formula; symmetry; system; theory; remark; result
MoSSe; Imm2; sheet, 1 layer; PBE+D3(BJ); -; harmonic mean of the directional hole effective masses 0.631 m₀
monoclinic ZnMgSi₂O₆; #15; -; GGA-PBEsol; -; "harmonic mean of the directional hole effective masses 4.901 m₀; G_Hill 60.53 GPa; modulus of elasticity (Hill average) 149.5 GPa; maximum phonon frequency at Γ (simulation cell) 1044 cm-1; Poisson's ratio (Voigt–Reuss–Hill average) 0.235; isotropic aggregate VP 6.901 km/s"
orthorhombic NbLi₃Te₂S₂; #35; -; GGA-PBE; doubtful; harmonic mean of the directional hole effective masses 1.213 m₀
SnSSe; P3m1; sheet, 1 layer; LAK; -; harmonic mean of the directional hole effective masses 0.402 m₀
In2GaAsP2; Cc; -; PBE+D3; -; harmonic mean of the directional hole effective masses 0.146 m₀
In2TeSe; Pmn21; sheet, 2 layers; LDA; -; harmonic mean of the directional hole effective masses 1.865 m₀
Zn6Se3TeS2; P2; -; PBE+rVV10L+U; -; harmonic mean of the directional hole effective masses 0.372 m₀
monoclinic InScLa₂O₆; #14; -; r²SCAN; -; harmonic mean of the directional hole effective masses 1.176 m₀
monoclinic Ga₆Al₂Te₃Se₃S₂; #6; -; PBE+D4; -; harmonic mean of the directional hole effective masses 0.331 m₀
2H-SnS2; P-3m1; sheet, 5 layers; PBE+D3(BJ); -; harmonic mean of the directional hole effective masses 1.933 m₀
rhombohedral Al₂ScYO₆; #155; -; RPBE; -; harmonic mean of the directional hole effective masses 0.951 m₀
Y2In2Al3GaO12; R3; -; GGA-PBE; -; harmonic mean of the directional hole effective masses 1.744 m₀
monoclinic Al₂In₆P₆SbAs; #8; -; LDA; -; harmonic mean of the directional hole effective masses 0.133 m₀
monoclinic SnHfZn₂O₆; #8; -; GGA-PBE; doubtful; harmonic mean of the directional hole effective masses 2.829 m₀
tetragonal InAlK₂Te₄; #121; -; PBE+D3(BJ); -; "harmonic mean of the directional hole effective masses 0.607 m₀; G_Hill 14.44 GPa; modulus of elasticity (Hill average) 35.63 GPa; maximum phonon frequency at Γ (simulation cell) 297.3 cm-1; KInTe₂–KAlTe₂ mixing energy (I4/mcm endmembers as reference) 3.227 meV per atom; Poisson's ratio (Voigt–Reuss–Hill average) 0.233"
Zn4Se2TeS; I-42m; -; GGA-PBEsol; -; "harmonic mean of the directional hole effective masses 0.257 m₀; G_Hill 28.57 GPa; modulus of elasticity (Hill average) 74.56 GPa; maximum phonon frequency at Γ (simulation cell) 295.8 cm-1; Zn₂SeTe–Zn₂SeS mixing energy (P4̄m2 endmembers as reference) 2.230 meV per atom; Poisson's ratio (Voigt–Reuss–Hill average) 0.305"
trigonal In₅AlP₆; #157; -; GGA-PBE; -; "harmonic mean of the directional hole effective masses 0.194 m₀; InP–AlP mixing energy (P63mc endmembers as reference) 3.777 meV per atom"
monoclinic Cd₄ZnMgO₆; #5; -; revPBE+D3(BJ); -; harmonic mean of the directional hole effective masses 0.269 m₀
orthorhombic Zn₃CdSe₂Te₂; #35; -; GGA-PBE; -; "harmonic mean of the directional hole effective masses 0.170 m₀; G_Hill 20.82 GPa; modulus of elasticity (Hill average) 54.29 GPa"
monoclinic ordered In₀.₇₅Ga₀.₂₅S; #6; -; GGA-PBEsol; -; "harmonic mean of the directional hole effective masses 0.406 m₀; G_Hill 22.16 GPa; modulus of elasticity (Hill average) 54.59 GPa; maximum phonon frequency at Γ (simulation cell) 337.9 cm-1; InS–GaS mixing energy (Pnnm endmembers as reference) 9.320 meV per atom; Poisson's ratio (Voigt–Reuss–Hill average) 0.232"
WMoTe4; Cm; -; LDA; -; harmonic mean of the directional hole effective masses 1.454 m₀
SnGeSi4O12; C222; -; GGA-PBEsol; doubtful; harmonic mean of the directional hole effective masses 2.344 m₀
orthorhombic Pd₃K₂Te₄; #70; -; WC; -; harmonic mean of the directional hole effective masses 0.705 m₀
tetragonal VTaAl₂O₈; #82; -; LDA+U; doubtful; harmonic mean of the directional hole effective masses 1.530 m₀